Simulation summary

According to HSE06, a missing oxygen atom (V_O) in orthorhombic HfO₂ (Pca2₁) (charge +1, spin 1/2, on the O site with 3 Hf at a mean 2.10 Å, about C1 symmetry, nucleus: Hf with 6 O at 2.01 to 2.22 Å, 3.95 Å from the atom with the most spin) (remark: hardly checked against measurements for such a metal; the electron may be partly the host's own; the orbital term is left out, and may be large; the isotropic part lacks core polarization) has an isotropic ¹⁷⁷Hf hyperfine coupling a of 54.7 MHz and an axial ¹⁷⁷Hf hyperfine coupling b (A∥ = a + 2b) of 7.47 MHz.